{"compound": "amorphous HfO₂ surface bearing 6.7 OH groups per nm²", "system": "(cyclopentadienyl)tris(dimethylamido)hafnium adsorbed on a full inhibitor layer of trimethoxy(propyl)silane (bound by Si(nPr)(OMe)3 + H* → SiC5H13O2* + CH4O; 2.5 per nm²), less one molecule per cell,, 1.19 nm² periodic slab model", "method": "ωB97M-V//r2SCAN+rVV10", "remark": "not checked against measurements; one patch of a glass that a learned potential made", "molecular adsorption energy (negative if bound) [eV]": -1.18}
{"compound": "(101)-oriented α-cristobalite SiO₂ capped with 4.9 Cl atoms per nm² of surface", "system": "(dimethylamino)trimethylsilane adsorbed, 1.63 nm² periodic slab model", "method": "ωB97M-V//r2SCAN+rVV10", "remark": "not checked against measurements", "molecular adsorption energy (negative if bound) [eV]": -0.46}
{"compound": "amorphous Si3N4 with 4.3 NH2 and 4.3 NH per nm²", "system": "phenol adsorbed, 1.16 nm² cell", "method": "HSE06-D3(BJ)//r2SCAN+rVV10", "remark": "not checked against measurements; one patch of a glass that a learned potential made; the slab has a lower form", "molecular adsorption energy (negative if bound) [eV]": -1.19}
{"compound": "bare Ru(0001)", "system": "bis(ethylcyclopentadienyl)ruthenium adsorbed on a full inhibitor layer of bis(dimethylamino)dimethylsilane (bound by SiMe2(NMe2)2 → SiC6H17N2* + ½ H2; 1.9 per nm²), 1.57 nm² cell", "method": "r2SCAN+rVV10", "remark": "not checked against measurements", "molecular adsorption energy (negative if bound) [eV]": -0.79}
{"compound": "bare W(110) slab", "system": "HfCl4 adsorbed on a full inhibitor layer of butyl(dimethylamino)dimethylsilane (bound by SiMe2(nBu)(NMe2) → SiC8H20N* + ½ H2; 2.0 per nm²), less one molecule per cell,, 1.48 nm² periodic slab model", "method": "optB88-vdW//r2SCAN+rVV10", "remark": "not checked against measurements; it binds more strongly between the inhibitors", "molecular adsorption energy (negative if bound) [eV]": -0.71}
{"compound": "clean TiN(100)", "system": "tetrakis(dimethylamido)hafnium adsorbed on a full inhibitor layer of aniline (bound by aniline → C6H6N* + ½ H2; 4.5 per nm²), 1.78 nm² periodic slab model", "method": "r2SCAN+rVV10", "remark": "not checked against measurements; its electronic state is in doubt", "molecular adsorption energy (negative if bound) [eV]": -0.69}
{"compound": "amorphous Al₂O₃ surface bearing 7.2 OH groups per nm²", "system": "benzaldehyde adsorbed, 1.11 nm² periodic slab model", "method": "rev-vdW-DF2//r2SCAN+rVV10", "remark": "not checked against measurements; one patch of a glass that a learned potential made; the slab has a lower form", "molecular adsorption energy (negative if bound) [eV]": -1.08}
{"compound": "bare Pt(111)", "system": "HfCl4 adsorbed on a full inhibitor layer of (dimethylamino)trimethylsilane (bound by SiMe3(NMe2) → SiC5H14N* + ½ H2; 1.8 per nm²), less one molecule per cell,, 1.67 nm² cell", "method": "rev-vdW-DF2//r2SCAN+rVV10", "remark": "not checked against measurements", "molecular adsorption energy (negative if bound) [eV]": -2.09}
{"compound": "bare Mo(110) slab", "system": "imidazole adsorbed, 1.12 nm² periodic slab model", "method": "rev-vdW-DF2//r2SCAN+rVV10", "remark": "this method missed its lab check on desorption", "molecular adsorption energy (negative if bound) [eV]": -2.28}
{"compound": "bare Cu(111) slab", "system": "NH3 adsorbed on a full inhibitor layer of acetic acid (bound by AcOH → C2H3O2* + ½ H2; 6.7 per nm²), 1.48 nm² periodic slab model", "method": "optB88-vdW//r2SCAN+rVV10", "remark": "r2SCAN+rVV10 missed its lab check on layers' densities and losses; includes a rearrangement of the surface", "molecular adsorption energy (negative if bound) [eV]": -0.36}